At the transition-state theory with Eckart tunneling on CCSD(T)//ωB97X-D3(BJ) level, the ligand-exchange pathway from SiH2(OCH3)2 + AlH3 to SiH3OCH3 + AlH2(CH3O) in the gas phase (remark: not checked against measurements; overstated, as the saddle lies below the reactants) shows a log10 of the bimolecular rate constant in cm³/(molecule·s) at 100 °C (high-pressure limit) of -9.3, a log10 of the bimolecular rate constant in cm³/(molecule·s) at 200 °C (high-pressure limit) of -9.5, a log10 of the bimolecular rate constant in cm³/(molecule·s) at 300 °C (high-pressure limit) of -10.0 and a log10 of the bimolecular rate constant in cm³/(molecule·s) at 400 °C (high-pressure limit) of -10.5.
At the transition-state theory with Eckart tunneling on PBE0-D3(BJ)//ωB97X-D3(BJ) level, the gas-phase protolysis HfFI3 + HF → HfF2I2 + HI (remark: the same calculation in ωB97M-V missed its lab check on rates) shows a log10 of the bimolecular rate constant in cm³/(molecule·s) at 100 °C (high-pressure limit) of -12.9, a log10 of the bimolecular rate constant in cm³/(molecule·s) at 200 °C (high-pressure limit) of -12.8, a log10 of the bimolecular rate constant in cm³/(molecule·s) at 300 °C (high-pressure limit) of -12.7 and a log10 of the bimolecular rate constant in cm³/(molecule·s) at 400 °C (high-pressure limit) of -12.6.
According to transition-state theory with Eckart tunneling on PW6B95-D3(BJ)//ωB97X-D3(BJ), the gas-phase protolysis TiF2I2 + HF → TiF3I + HI (remark: the same calculation in ωB97M-V missed its lab check on rates) has a log10 of the bimolecular rate constant in cm³/(molecule·s) at 100 °C (high-pressure limit) of -17.4, a log10 of the bimolecular rate constant in cm³/(molecule·s) at 200 °C (high-pressure limit) of -16.4, a log10 of the bimolecular rate constant in cm³/(molecule·s) at 300 °C (high-pressure limit) of -15.8 and a log10 of the bimolecular rate constant in cm³/(molecule·s) at 400 °C (high-pressure limit) of -15.3.
According to transition-state theory with Eckart tunneling on ωB97M-V//ωB97X-D3(BJ), the formation of In(CH2)(CH3)2 and NH3 from In(CH3)3 and NH2 via gas-phase abstraction has a log10 of the bimolecular rate constant in cm³/(molecule·s) at 100 °C (high-pressure limit) of -16.5, a log10 of the bimolecular rate constant in cm³/(molecule·s) at 200 °C (high-pressure limit) of -16.0, a log10 of the bimolecular rate constant in cm³/(molecule·s) at 300 °C (high-pressure limit) of -15.6 and a log10 of the bimolecular rate constant in cm³/(molecule·s) at 400 °C (high-pressure limit) of -15.3.
According to transition-state theory with Eckart tunneling on PW6B95-D3(BJ)//ωB97X-D3(BJ), the oxo-transfer reaction NiCl2 + N2O → NiOCl2 + N2 in the gas phase (remark: the same calculation in ωB97M-V missed its lab check on rates; needs a change of spin, so may be far slower; a path in another spin may be far faster; a far lower saddle may exist) has a log10 of the rate constant in cm³ molecule⁻¹ s⁻¹ (100 °C, quintet path, high-pressure limit) of -48.9, a log10 of the rate constant in cm³ molecule⁻¹ s⁻¹ (200 °C, quintet path, high-pressure limit) of -40.8, a log10 of the rate constant in cm³ molecule⁻¹ s⁻¹ (300 °C, quintet path, high-pressure limit) of -35.5 and a log10 of the rate constant in cm³ molecule⁻¹ s⁻¹ (400 °C, quintet path, high-pressure limit) of -31.8.
At the transition-state theory with Eckart tunneling on ωB97M-V//ωB97X-D3(BJ) level, NiCl2 + Si2Cl6 → Ni(SiCl3)Cl + SiCl4 (silylation, gas phase) (remark: not checked against measurements; needs a change of spin, so may be far slower) shows a triplet-channel log₁₀[k_∞(100 °C)/(cm³ molecule⁻¹ s⁻¹)] of -25.0, a triplet-channel log₁₀[k_∞(200 °C)/(cm³ molecule⁻¹ s⁻¹)] of -22.7, a triplet-channel log₁₀[k_∞(300 °C)/(cm³ molecule⁻¹ s⁻¹)] of -21.1 and a triplet-channel log₁₀[k_∞(400 °C)/(cm³ molecule⁻¹ s⁻¹)] of -20.0.
According to transition-state theory with Eckart tunneling on r2SCAN-D4//ωB97X-D3(BJ), the oxidative addition CoCl2(g) + H2O(g) → CoH(OH)Cl2(g) (remark: the same calculation in ωB97M-V missed its lab check on rates; needs a change of spin, so may be far slower; may be far slower at low pressure; a path in another spin may be far faster) has a log10 of the high-pressure limiting rate coefficient in cm³ molecule⁻¹ s⁻¹ for the doublet channel at 100 °C of -36.6, a log10 of the high-pressure limiting rate coefficient in cm³ molecule⁻¹ s⁻¹ for the doublet channel at 200 °C of -31.5, a log10 of the high-pressure limiting rate coefficient in cm³ molecule⁻¹ s⁻¹ for the doublet channel at 300 °C of -28.0 and a log10 of the high-pressure limiting rate coefficient in cm³ molecule⁻¹ s⁻¹ for the doublet channel at 400 °C of -25.6.
At the transition-state theory with Eckart tunneling on PW6B95-D3(BJ)//ωB97X-D3(BJ) level, the gas-phase protolysis HfI4 + CH3CH2OH → Hf(CH3CH2O)I3 + HI (remark: the same calculation in ωB97M-V missed its lab check on rates) shows a log10 of the bimolecular rate constant in cm³/(molecule·s) at 100 °C (high-pressure limit) of -14.5, a log10 of the bimolecular rate constant in cm³/(molecule·s) at 200 °C (high-pressure limit) of -14.4, a log10 of the bimolecular rate constant in cm³/(molecule·s) at 300 °C (high-pressure limit) of -14.3 and a log10 of the bimolecular rate constant in cm³/(molecule·s) at 400 °C (high-pressure limit) of -14.2.